{"compound": "tetragonal rutile stannic oxide", "system": "at 12 GPa", "method": "MACE-MPA-0+D3(BJ) (machine-learned potential)", "softest optical mode frequency at q = 0 (negative if unstable) [cm-1]": -34.42}
{"compound": "half-Heusler YNiBi", "space_group": "F-43m, #216", "system": "-3% (001) biaxial strain", "method": "GGA-PBEsol", "softest optical mode frequency at q = 0 (negative if unstable) [cm-1]": 147.6}
{"compound": "MnFePtNi5", "space_group": "Pmmm", "method": "MACE-MPA-0 (machine-learned potential)", "softest optical mode frequency at q = 0 (negative if unstable) [cm-1]": 115.0}
{"compound": "La2O3", "space_group": "P6/mmm", "system": "+2% biaxial strain in the (0001) plane, other dimensions held", "method": "GGA-PBEsol", "softest optical mode frequency at q = 0 (negative if unstable) [cm-1]": 58.90, "one-third of the trace of the high-frequency dielectric tensor": 3.691, "static refractive index n(0) averaged over directions": 1.921, "measured": "unstrained La2O3 (P-3m1): electronic permittivity = 4 (from refractive index squared), refractive index = 2"}
{"compound": "tetragonal TiCoCu2", "space_group": "P4mm, #99", "method": "GGA-PBEsol", "softest optical mode frequency at q = 0 (negative if unstable) [cm-1]": 157.2}
{"compound": "hexagonal IrCu", "space_group": "P-6m2, #187", "system": "+2.25% (0001) biaxial strain", "method": "GGA-PBEsol", "softest optical mode frequency at q = 0 (negative if unstable) [cm-1]": 113.9}
{"compound": "LiCdPO4", "space_group": "I-4", "method": "GGA-PBE", "softest optical mode frequency at q = 0 (negative if unstable) [cm-1]": 132.0, "one-third of the trace of the high-frequency dielectric tensor": 2.777, "static refractive index n(0) averaged over directions": 1.666, "linear birefringence (e-ray index minus o-ray index)": 0.015}
{"compound": "CaF2-type nickel disilicide", "system": "[001], [110] shear strain component = +5.4%", "method": "GGA-PBE", "softest optical mode frequency at q = 0 (negative if unstable) [cm-1]": 279.1}
{"compound": "In2GaAlN4", "space_group": "P-4m2", "method": "SevenNet-l3i5 (machine-learned potential)", "softest optical mode frequency at q = 0 (negative if unstable) [cm-1]": 96.74}
{"compound": "Pb2SeTe", "space_group": "R-3m", "method": "PET-MAD-S 1.6 (machine-learned potential)", "softest optical mode frequency at q = 0 (negative if unstable) [cm-1]": 34.27}
{"compound": "tetragonal Ta3Nb4N7", "space_group": "I4/mmm, #139", "system": "I4/mmm-type order, 57% pairs of dissimilar atoms", "method": "PET-OMat-S (machine-learned potential)", "softest optical mode frequency at q = 0 (negative if unstable) [cm-1]": 43.72}
{"compound": "orthorhombic EuCd2Ag3", "space_group": "Cmmm, #65", "method": "SevenNet-0 (machine-learned potential)", "softest optical mode frequency at q = 0 (negative if unstable) [cm-1]": 39.86}
{"compound": "2H-CuInO2", "space_group": "P63/mmc", "method": "GGA-PBE", "softest optical mode frequency at q = 0 (negative if unstable) [cm-1]": 27.73}
{"compound": "NbMo", "space_group": "Cmmm", "system": "-3% biaxial strain in the (001) plane", "method": "MACE-MPA-0 (machine-learned potential)", "softest optical mode frequency at q = 0 (negative if unstable) [cm-1]": 166.2}
{"compound": "rhombohedral diphosphorus triselenide (P2Se3)", "space_group": "R-3m, #166", "method": "PBE+D3", "softest optical mode frequency at q = 0 (negative if unstable) [cm-1]": 42.02}
{"compound": "rhombohedral Li2BiNbO6", "space_group": "R-3, #148", "method": "GGA-PBE", "softest optical mode frequency at q = 0 (negative if unstable) [cm-1]": 108.8}
{"compound": "trigonal In3Ga2AlSb6", "space_group": "P3m1, #156", "method": "PET-OMat-S (machine-learned potential)", "softest optical mode frequency at q = 0 (negative if unstable) [cm-1]": 23.18}
{"compound": "monoclinic YLuCl6", "space_group": "C2, #5", "method": "rev-vdW-DF2", "remark": "doubtful: the pseudopotential, basis or grid may have caused an error", "softest optical mode frequency at q = 0 (negative if unstable) [cm-1]": -30.51}
{"compound": "thallium indium disulfide-II", "space_group": "R-3m, #166", "system": "[0001], [11-20] shear strain component = +4.5%", "method": "MACE-MPA-0 (machine-learned potential)", "softest optical mode frequency at q = 0 (negative if unstable) [cm-1]": 19.40}
{"compound": "orthorhombic GeBi2STe3", "space_group": "Imm2, #44", "method": "SevenNet-0 (machine-learned potential)", "softest optical mode frequency at q = 0 (negative if unstable) [cm-1]": -142.7}
{"compound": "4H-germanium carbide", "system": "-2% (0001) biaxial strain", "method": "r²SCAN", "softest optical mode frequency at q = 0 (negative if unstable) [cm-1]": 119.4}
{"compound": "monoclinic MnCoNi2", "space_group": "C2/m, #12", "method": "SevenNet-l3i5 (machine-learned potential)", "softest optical mode frequency at q = 0 (negative if unstable) [cm-1]": 123.7}
{"compound": "rhombohedral ordered Sn0.25Si0.75", "space_group": "R3m, #160", "system": "uniaxially strained by +1.5% along [11-20], zero transverse strain", "method": "AM05", "softest optical mode frequency at q = 0 (negative if unstable) [cm-1]": 77.76}
{"compound": "tetragonal HfZr2CN2", "space_group": "I4mm, #107", "method": "MACE-MPA-0 (machine-learned potential)", "softest optical mode frequency at q = 0 (negative if unstable) [cm-1]": 120.9}
{"compound": "trigonal GaAl2PAs2", "space_group": "P3m1, #156", "system": "-1% [0001] uniaxial strain", "method": "GGA-PBEsol", "softest optical mode frequency at q = 0 (negative if unstable) [cm-1]": 59.56, "one-third of the trace of the high-frequency dielectric tensor": 10.26, "static refractive index n(0) averaged over directions": 3.203}
{"compound": "wurtzite indium(III) antimonide", "method": "LDA", "softest optical mode frequency at q = 0 (negative if unstable) [cm-1]": 29.93}
{"compound": "tetragonal ordered Mg0.5Zn0.5O", "space_group": "P4/mmm, #123", "system": "+2% [100] uniaxial strain", "method": "PET-OMAD-S (machine-learned potential)", "softest optical mode frequency at q = 0 (negative if unstable) [cm-1]": 178.5}
{"compound": "plattnerite (lead(IV) oxide)", "system": "-2% [001] uniaxial strain", "method": "SevenNet-l3i5 (machine-learned potential)", "softest optical mode frequency at q = 0 (negative if unstable) [cm-1]": 59.79}
{"compound": "tetragonal SrMgO2", "space_group": "P4/mmm, #123", "method": "GGA-PBEsol", "softest optical mode frequency at q = 0 (negative if unstable) [cm-1]": -228.5}
{"compound": "cubic NbNiSi", "space_group": "F-43m, #216", "system": "at 1.5 GPa", "method": "PET-OMAD-S (machine-learned potential)", "softest optical mode frequency at q = 0 (negative if unstable) [cm-1]": 260.8}
{"compound": "L12 PtCu3", "method": "GGA-PBEsol", "softest optical mode frequency at q = 0 (negative if unstable) [cm-1]": 143.9}
{"compound": "hexagonal hafnium orthosilicate (HfSiO4)", "space_group": "P-6m2, #187", "system": "+1% (10-10) biaxial strain", "method": "GGA-PBEsol", "softest optical mode frequency at q = 0 (negative if unstable) [cm-1]": 21.86, "one-third of the trace of the high-frequency dielectric tensor": 2.264, "static refractive index n(0) averaged over directions": 1.504, "measured": "unstrained HfSiO4 (phase not stated): electronic permittivity = 3.8"}